Simulation summary

Calculations on Ti₃S [R3̄c, #167] with optB88-vdW yield a DOS near EF (about ±0.2 eV) of 1.048 states/eV per atom. With AM05, we obtain for HfZrMoIr [F-43m] a DOS near EF (about ±0.2 eV) of 0.871 states/eV per atom and an average vF of 3.747 10⁵ m/s. With HSE03, we obtain for GeSi₇C₂ [R3m, #160] a DOS near EF (about ±0.2 eV) of 0.050 states/eV per atom. Calculations on IrB₂ [P6₃/mmc, #194] with r2SCAN+SOC yield a DOS near EF (about ±0.2 eV) of 0.380 states/eV per atom. Calculations on NbPt [Pmma, #51] (+0.8% [001] uniaxial strain) with SG4 yield a DOS near EF (about ±0.2 eV) of 0.841 states/eV per atom, an average vF of 4.063 10⁵ m/s, a ΔE vs. the undeformed cell of 1.017 meV/atom and a uniaxial stress σ (positive in tension) of 2.758 GPa. With TASK, we obtain for Na₂FeO₂ [P3̄m1, #164] (remark: not the ground state) a DOS near EF (about ±0.2 eV) of 0.373 states/eV per atom, an electron spin polarization in an energy window around EF of -82.32 % and a largest local spin magnetic moment μ_spin of 4.103 μB. With HSE12, we obtain for Sr₅In [R32, #155] (remark: doubtful: the average over energy may be far from the value at the Fermi level itself, and can even change the other way) a DOS near EF (about ±0.2 eV) of 0.918 states/eV per atom. Calculations on AgRu₇ [P4/mmm, #123] with DFT (LDA) yield a DOS near EF (about ±0.2 eV) of 1.028 states/eV per atom.